First-principles data

Compound	Space group	Case	Theory	Remark	Result
Co-Ni-Cu compound CoNiCu5	C2/c	-	r2SCAN	-	net magnetic moment 0.30 μB/atom
yttrium hafnium nitride Y5HfN6	C2/m	neutral Y vacancy (V_Y) (site 1 of 3), supercell of 36 atoms	r2SCAN	-	mean outward shift of the defect site's first shell of neighbours 0.167 Å; largest shift of a host atom 0.190 Å
In2AlAs2Sb	Cm	-	optB86b-vdW	doubtful: it includes the strain energy of another functional's geometry	formation energy -0.20 eV/atom
nickel silicide Ni8Si	I4/mmm	neutral Ni vacancy (V_Ni) (next to 11 Ni and 1 Si), 27-atom supercell, Ni-rich conditions	PBEsol	-	formation energy 1.81 eV
Pt-Ni-Ga compound Pt2Ni8Ga	C2/m	-	MACE-MPA-0 (machine-learned potential)	-	bulk modulus 200 GPa
potassium iron silver fluoride KFeAgF6	C2	(100)-oriented surface, 11.8 Å thick film	optB88-vdW	-	largest spin moment on one atom 4.005 μB
Sc-Co-In compound Sc3CoIn2	P4/mmm	(110)-oriented surface, 9.0 Å thick film	PBEsol+DMFT	-	calculated band gap 0.00 eV
Au-Ag-In-Sn compound Au5Ag3In6Sn2	Pmm2	neutral In-on-Ag antisite (In_Ag) (site 3 of 3), supercell of 32 atoms	r2SCAN	-	density of states within about 0.4 eV of the Fermi level 0.297 states/eV per atom
Zn2Cd3Se2Te3	Imm2	(010)-oriented surface, 8.7 Å thick film	HSE06	-	calculated smallest direct gap 1.995 eV
In8Te3Se4S	Pm	Bi substituting for Te (site 1 of 3), 1 in 6	r2SCAN+D3(BJ)	doubtful: the k-mesh, or the interpolation on it, may be too coarse	calculated widest gap near the Fermi level 0.472 eV
YK2SbS4	P2/m	neutral Sb-on-S antisite (Sb_S) (next to 2 Sb and 1 Y), supercell of 32 atoms	ωB97X	doubtful: the cells may be in different spin or electronic states, so their differences needn't come from the stated change	calculated widest gap near the Fermi level 4.464 eV
cesium chromium fluoride Cs2CrF6	-	(110) film, roughly 13 Å in thickness, outermost F sites occupied by H	PBEsol	-	height between the outermost atoms 12.02 Å; distance from a replaced site to the nearest atom of the rest of the film 1.612 Å